Calculated properties

Cs2IBr (space group R-3m) | r2SCAN+rVV10 | electron occupation of the 5p subshell per cesium atom 6.0 | VBM-referenced center of mass of the occupied Cs 5p partial DOS -6.76 eV | electron occupation of the 5p subshell per iodine atom 5.8 | VBM-referenced center of mass of the occupied I 5p partial DOS -0.23 eV | electron occupation of the 4p subshell per bromine atom 5.8 | VBM-referenced center of mass of the occupied Br 4p partial DOS -0.80 eV
La4Cu6MgS10 (space group P-1) | r2SCAN shifted to the HSE06 gap | calculated E_onset − Eg 0.26 eV | photon energy at which the direct absorption coefficient reaches 10 μm⁻¹ 3.06 eV | α_direct at λ = 589 nm 0.00 per μm | limiting efficiency of a 0.5-micrometre-thick solar cell based on the direct absorption spectrum 6.8 %
beta-As2Te3 | r2SCAN+rVV10 | electron occupation of the 4s subshell per arsenic atom 1.9 | VBM-referenced center of mass of the occupied As 4s partial DOS -10.80 eV | electron occupation of the 4p subshell per arsenic atom 3.0 | VBM-referenced center of mass of the occupied As 4p partial DOS -4.24 eV | electron occupation of the 5s subshell per tellurium atom 1.9 | VBM-referenced center of mass of the occupied Te 5s partial DOS -11.18 eV
C2H12ClNNa2O8P2 (space group P21/m) | r2SCAN+rVV10 | electron occupation of the 2p subshell per nitrogen atom 3.9 | VBM-referenced center of mass of the occupied N 2p partial DOS -6.91 eV | electron occupation of the 1s subshell per hydrogen atom 0.5 | VBM-referenced center of mass of the occupied H 1s partial DOS -5.98 eV | electron occupation of the 3p subshell per chlorine atom 5.7 | VBM-referenced center of mass of the occupied Cl 3p partial DOS -0.24 eV
Zr2ZnN (space group R-3m) | r²SCAN | minimum zirconium–nitrogen bond distance d_min 2.27 angstrom | minimum zirconium–zinc bond distance d_min 2.90 angstrom
KSrP (space group Pnma) | r2SCAN+rVV10 | average electron effective mass 0.27 m0
Tl2Cu3PdF12 (space group C2) | r2SCAN+U | energy above hull (E_hull) 28 meV per atom | crystal density 5.49 g/cm^3 | formation energy per atom including spin-orbit coupling -1.810 eV/atom
CsAg3ZrSe4 (space group P-43m) | r2SCAN+rVV10 | principal EFG component Vzz at the Cs site 0.00 ×10²¹ V/m² | principal EFG component Vzz at the Ag site -3.89 ×10²¹ V/m² | asymmetry parameter of the electric field gradient at Ag 0.00 | principal EFG component Vzz at the Zr site 0.00 ×10²¹ V/m² | principal EFG component Vzz at the Se site -14.0 ×10²¹ V/m² | asymmetry parameter of the electric field gradient at Se 0.00
ScPt9In2 (space group P4/mmm) | r²SCAN | Sc 3d projected DOS at the Fermi level (states/eV per Sc atom) 0.20 | Pt 5d projected DOS at the Fermi level (states/eV per Pt atom) 0.82 | In 5s projected DOS at the Fermi level (states/eV per In atom) 0.10 | In 5p projected DOS at the Fermi level (states/eV per In atom) 0.085
PbBi2CdO6 (space group R3) | r²SCAN | n-type DOS effective mass 5.5 m0 | effective density of states for electrons at room temperature 3.3e+20 per cm³ | energy difference between the first and second conduction bands 2.05 eV | mh* 4.5 m0 | hole DOS mass mdh 14 m0 | hole effective density of states (Nv) at room temperature 1.3e+21 per cm³
Zr3NiAu2Al3 (space group P-62m) | r²SCAN | electronic density of states N(EF) with SO coupling 0.38 per eV per atom
Ta4RhSi (space group P4/mcc) | r²SCAN | bare Drude plasma energy 2.57 eV | smallest principal Drude plasma energy ħω_p 2.34 eV | lowest plasmon energy 18.64 eV | solar energy absorption of an opaque layer 42 % | fraction of daylight transmitted by a 10-nm-thick film 19 % | width of the energy range where the principal components of Re ε differ in sign 0.00 eV
V5WMn4 (space group P4/mmm) | r²SCAN | volume 13 Å^3/atom
Nb3VMn8 (space group P1) | r²SCAN | elastic modulus c44 94.5 GPa | elastic modulus c55 87.3 GPa | elastic modulus c66 84.7 GPa | elastic modulus c14 -4.4 GPa | elastic modulus c15 -3.5 GPa | elastic modulus c16 -1.6 GPa
Mn4As3 (space group C2/m) | r²SCAN | Mn 3d projected DOS at the Fermi level (states/eV per Mn atom) 0.26 | As 4s projected DOS at the Fermi level (states/eV per As atom) 0.014 | As 4p projected DOS at the Fermi level (states/eV per As atom) 0.21
Mg3Rh2CuIn3 (space group P-62m) | r²SCAN | magnitude of CQ(In) 224 MHz | highest In NQR frequency 37.3 MHz
Ca2AuP (space group Amm2) | r²SCAN | calculated electronic band gap Eg with SOC included 0.00 eV
Pr2NiO4 (space group P42/ncm) | r²SCAN | TN (without 4f moments) 243 K | MFA critical temperature neglecting the 4f magnetic moments 536 K | Curie–Weiss temperature excluding 4f moments -493 K | spin wave (SW) bandwidth WSW 157 meV | maximum magnon velocity 66 km s⁻¹
Sc2Co5ZnB2 (space group P4/mbm) | r²SCAN | ρλ product along the least favorable axis 39.1 ×10⁻¹⁶ Ω m² | spin polarization of the current 4 %
CsPuBr5 (space group P-1) | r2SCAN+rVV10 | hole effective density of states (Nv) at room temperature 9.5e+19 per cm³ | spacing between the uppermost valence band and the next one of like spin 0.00 eV | energy separation between the spin-up and spin-down valence-band maxima 0.25 eV
Sr2Ca6Ir (space group Fm-3m) | r²SCAN | reflectance (λ = 450 nm) 49 % | reflectance (λ = 550 nm) 58 % | reflectance (λ = 633 nm) 60 % | reflectance (λ = 650 nm) 62 %
Hf2Mn (space group Fd-3m) | r2SCAN with spin–orbit coupling | local orbital moment on Mn for spin quantisation along the c axis -0.045 μ_B | orbital moment of Mn for a-axis magnetisation -0.046 μ_B
Sc6BSe5 (space group C2/m) | r²SCAN | principal EFG component Vzz at the B site -0.03 ×10²¹ V/m²
BaZrZnAs3 (space group P21/m) | r2SCAN+rVV10 | wavelength at the reflectance minimum 460 nm | reflectance at the local minimum of the reflection spectrum 31 %
CuFeI4 (space group I-4) | HSE06 | calculated smallest direct gap 1.87 eV | calculated electronic band gap Eg with SOC included 1.59 eV
PtZn8 (space group I4/mmm) | r²SCAN | Fermi-level density of states 0.22 per eV per atom
Zr2Rh2Ga (space group Immm) | r²SCAN | electron occupation of the 4d subshell per zirconium atom 2.9 | occupied Zr 4d band centre relative to EF -2.42 eV | electron occupation of the 4d subshell per rhodium atom 8.3 | occupied Rh 4d band centre relative to EF -3.06 eV | electron occupation of the 4s subshell per gallium atom 1.2 | occupied Ga 4s band centre relative to EF -7.19 eV
CuMg14FeO16 (space group Pmmm) | r2SCAN+U | average Bader volume per Cu atom 9.3 Å³ | average Bader volume per Mg atom 4.5 Å³ | average Bader volume per Fe atom 8.3 Å³ | average Bader volume per O atom 13.7 Å³
Cs2GeP2 (space group Ibam) | r2SCAN+rVV10 shifted to the HSE06 gap | refractive index along the a axis at 589 nm 2.50 | real part of the refractive index for E ∥ b at 589 nm 2.55 | refractive index n in the crystallographic c direction at λ = 589 nm 2.91
MnMoS4 (space group P-6m2) | r2SCAN+rVV10 | average electron effective mass 1.80 m0
RbSO2F (space group P21/m) | r²SCAN | average electron effective mass 1.90 m0
Cu3VTe2Se2 (space group Cmm2) | r²SCAN | elastic modulus c11 78.2 GPa | elastic modulus c12 22.1 GPa | elastic modulus c13 21.2 GPa | elastic modulus c22 63.4 GPa | elastic modulus c23 20.0 GPa | elastic modulus c33 67.3 GPa